Computed values

Calculations on LuSc5Ta2O14 (C2) with WC (remark: doubtful: it includes the strain energy of another functional's geometry) yield a Lu₃TaO₇–Sc₃TaO₇ mixing energy (C2221 endmembers as reference) of -15.90 meV atom⁻¹.